Task: estimate the DFT-LDA result for a freestanding sheet of NbS2 (niobium disulphide) (two layers, parallel, S over Nb).
Answer: DOS near E_F (about ±0.2 eV) 0.845 states/eV per atom

Q: What does PBE+D3(BJ) give for a freestanding sheet of HfSeTe (two layers, turned 180°, Te over Hf)?
A: The DOS near E_F (about ±0.2 eV) is 0.222 states/eV per atom and the binding energy per unit area between the two layers is 0.394 J m⁻².